Formula, Space group, System, Functional, Remark, E_f [eV atom⁻¹]
In2SeS, Pmn21, -, DFT-PBEsol, -, -0.50
orthorhombic MgGeN2, Pna21, -, MACE-MPA-0 (machine-learned potential), -, -0.65
In2AlN2P, Cm, -, DFT-PBEsol, -, -0.27
CsRb5Au2Ge8, Pmm2, -, DFT-r2SCAN, doubtful: it includes the strain energy of another functional's geometry, -0.32
orthorhombic PdS2, Pbca, "sheet, 1 layer", rev-vdW-DF2, -, -0.26
Al2InB3Sb3As3, Cm, -, DFT-r2SCAN, -, 0.22
TiTa, Cmmm, -, DFT-PBEsol, -, 0.06
Ni2Cu3, Immm, -, vdW-DF-C09, -, 0.04